First-principles data

Crystal  System  Method  Remark  C 1s BE (vs. E$_{vac}$ of the adsorbate-free surface, one-point calibration to experiment) [eV]
bare monoclinic HfO2(-111)  C atom (bonded to 3 F and C) of intact adsorbed CF3COOH, coverage 0.76 per nm²  HSE06 ΔSCF on r2SCAN+rVV10 geometries  its lab check passed, but had no case like this; at best metastable, as a reacted form is lower; a bond of the surface opens  297.28